First-principles data

DFT (PBEsol) run on K3MoF6 (Fm-3m), at 10 GPa finished: magnetic moment per atom = 0.30 Bohr magnetons per atom
r2SCAN meta-GGA run on Li3Fe4NbO8 (C2/m, #12) finished: magnetic moment per atom = 0.00 Bohr magnetons per atom
BLYP run on WMoCrN3 (R32, #155) finished: magnetic moment per atom = 0.26 Bohr magnetons per atom
DFT (PBEsol) run on HfVS4, sheet finished: magnetic moment per atom = 0.17 Bohr magnetons per atom
DFT (PBE) run on MgCoTi2O6 (R3, #146), +2.4% [1-100] uniaxial strain finished: magnetic moment per atom = 0.30 Bohr magnetons per atom
DFT (PBEsol) run on Co3Cu3Sn2 (Pmm2, #25) finished: magnetic moment per atom = 0.23 Bohr magnetons per atom
r2SCAN meta-GGA run on TiVO4 (Cmmm) finished: magnetic moment per atom = 0.17 Bohr magnetons per atom
DFT (PBE) run on CrNiBr6, free-standing 2D crystal finished: magnetic moment per atom = 0.26 Bohr magnetons per atom
r2SCAN meta-GGA run on Fe2CoNi (Fm-3m, #225), P = 6 GPa finished: magnetic moment per atom = 2.14 Bohr magnetons per atom
DFT (PBEsol) run on ZrVSe4 (Pc, #7), (001) plane strained biaxially by +0.8% finished: magnetic moment per atom = 0.17 Bohr magnetons per atom
DFT (PBEsol) run on NiFe (Pmmn), +2% biaxial strain in the (001) plane finished: magnetic moment per atom = 1.58 Bohr magnetons per atom; vs lab value: unstrained Fe0.5Ni0.5 (alloy, Fm-3m): saturation moment per atom 1.56 μB (single crystal, 300 K, disordered, volume magnetization)
DFT (PBE) run on Hf2NbTiO8 (P-4m2, #115), same cell size and shape as Hf2GeTiO8 finished: magnetic moment per atom = 0.03 Bohr magnetons per atom
DFT (PBEsol) run on Mn2FePtZn4 (Pmmm, #47), +2% [100] uniaxial strain finished: magnetic moment per atom = 1.07 Bohr magnetons per atom
r2SCAN meta-GGA run on Nb2RuCo (P4/mmm, #123) finished: magnetic moment per atom = 0.00 Bohr magnetons per atom
DFT (PBE) run on LaVTaO6 (P312, #149) finished: magnetic moment per atom = 0.11 Bohr magnetons per atom
r2SCAN meta-GGA run on cupric fluoride, free-standing 2D crystal, in-plane strain: +1.2%, biaxial finished: magnetic moment per atom = 0.33 Bohr magnetons per atom
DFT-LDA run on CrMn2AlN (P4/mmm, #123), same cell size and shape as CrMn2GaN finished: magnetic moment per atom = 0.41 Bohr magnetons per atom
HSE06 hybrid DFT run on NbVO4 (Cmmm, #65), +1.5% [001] uniaxial strain finished: magnetic moment per atom = 0.33 Bohr magnetons per atom
DFT (PBE) run on Mn2CuNiIn8 (P422, #89) finished: magnetic moment per atom = 0.01 Bohr magnetons per atom
DFT (PBEsol) run on VSn4S9Se (P3m1, #156), (0001) plane strained biaxially by -1.2% finished: magnetic moment per atom = 0.07 Bohr magnetons per atom
DFT (PBE) run on Rb2LiMoF6 (Fm-3m) finished: magnetic moment per atom = 0.30 Bohr magnetons per atom
r2SCAN meta-GGA run on Fe6Co6PtNi (P4mm, #99), biaxially strained by +1% in the (100) plane, cell otherwise fixed finished: magnetic moment per atom = 2.16 Bohr magnetons per atom
DFT (PBE) run on V2MoCo9 (R3m, #160) finished: magnetic moment per atom = 0.01 Bohr magnetons per atom
r2SCAN+rVV10 run on VSn2S6 (P-3m1, #164), -1.5% [0001] uniaxial strain finished: magnetic moment per atom = 0.11 Bohr magnetons per atom